Computed values

O at an interstitial site in low-density amorphous InGaZnO4, ρ = 5.24 g cm⁻³, E_F at the CBM, referenced to ½O2 | DFT-HSE06 (remark: a learned potential made the glass; not checked against measurements, and a related check on crystals missed) | formation energy spread (1σ) over sites at charge 0: 0.19 eV | formation energy spread (1σ) over sites at charge -2: 0.43 eV